crystal; theory; remark; V_Rh migration barrier along [11̄0] [eV]; V_Rh migration barrier along [111̄] [eV]; migration energy of the Rh self-interstitial atom (SIA) in the [11̄0] direction [eV]; migration energy of the Rh self-interstitial atom (SIA) in the [111̄] direction [eV]
Rh self-diffusion along the Σ3 (112)[1-10] symmetric tilt grain boundary in fcc Rh; RPBE; the same calculation in r2SCAN missed its lab check; 0.82; 0.62; 0.41; 0.42